DFT results

| Formula | Symmetry | System | Theory | Remark | b(⁹¹Zr) (axial hf coupling, A∥ = a + 2b) [MHz] |
|---|---|---|---|---|---|
| ordered Hf₀.₅Zr₀.₅O₂ | Pc | Sr–W complex (Sr_Hf–W_Hf), polar orthorhombic phase, Hf and Zr in alternate (001) planes, charge +1, spin 1/2, about C1 symmetry, nucleus: Zr with 7 O at 2.02 to 2.33 Å, 2.1 Å from the atom with the most spin | HSE06 | this charge is never the stable one; the isotropic part lacks core polarization | 0.87 |
| baddeleyite (zirconium oxide) | - | Ga–Sc complex (Ga_Zr–Sc_Zr), charge -1, spin 1/2, about C1 symmetry, nucleus: Zr with 7 O at 2.05 to 2.28 Å, 2.28 Å from the atom with the most spin | HSE06 | this charge is never the stable one; the isotropic part lacks core polarization | 0.60 |